First-principles data

We ran HSE06 hybrid DFT on CsKLi4AsP (space group Pmm2) (on the lattice of CsRbLi4AsP) and found that its lowest optical phonon at the zone centre (negative if imaginary) is 47.00 cm⁻¹.

We ran HSEsol on HfNi2Si2 (space group I4/mmm) (at 15 GPa) and found that its lowest optical phonon at the zone centre (negative if imaginary) is 169.0 cm⁻¹.

When LaLuSi2O7 (space group C2) is calculated with r2SCAN meta-GGA, the lowest optical phonon at the zone centre (negative if imaginary) is 59.05 cm⁻¹, the mean electronic relative permittivity is 3.183 and the long-wavelength refractive index (mean over directions) is 1.784.

We ran r2SCAN meta-GGA on Zr2RuIn (space group P4/mmm, no. 123) (under an applied pressure of 8 GPa) and found that its lowest optical phonon at the zone centre (negative if imaginary) is 92.11 cm⁻¹.